According to DFT-PBEsol, Sc2PBi [R3m, #160] has a DOS within ~0.4 eV of EF of 0.653 states/eV per atom.
At the DFT-PBEsol level, Hf4CN [I-4m2, #119] shows a DOS within ~0.4 eV of EF of 0.461 states/eV per atom.
At the DFT-r2SCAN level, a neutral Sn vacancy (V_Sn) (site 3 of 3) in Sn5HgSe6 [C2/m, #12] (supercell of 36 atoms) shows a DOS within ~0.4 eV of EF of 0.297 states/eV per atom.
According to TASK, a neutral As vacancy (V_As) in BaNbNiAs2 [I-4m2, #119] (supercell of 25 atoms) has a DOS within ~0.4 eV of EF of 0.576 states/eV per atom.